Calculated properties

| compound | space group | system | method | substitution energy [eV] |
|---|---|---|---|---|
| As2 Ge1 K2 | C2/c | substitutional Se on the As site (Se_{As}), 1 in every 12 substituted | PET-OMat-S (machine-learned potential) | -0.80 |
| TiMoS2Se2 | P3m1 | As substituting for Se (next to 3 Ti), 1 in 8 | r2SCAN+D3(BJ) | 1.90 |
| Ga1 O3 Sc1 | Cm | substitutional Cd on the Sc site (Cd_{Sc}) (6-fold site), 1 in every 6 substituted | MACE-MPA-0+D3(BJ) (machine-learned potential) | 6.46 |
| B2 Nb1 Ti1 | Amm2 | substitutional Zr on the Ti site (Zr_{Ti}), 1 in every 7 substituted | r²SCAN | 0.71 |